Q: What does RPA@r²SCAN give for tetragonal Hf$_5$Pd$_3$ (space group P4/mmm)?
A: The energy of formation is -0.53 eV/atom.

Task: estimate the DFT (PBEsol) result for Ni12AlP3 (space group P4/mmm) (at 12 GPa).
Answer: density of states within about 0.4 eV of the Fermi level 0.693 states/eV per atom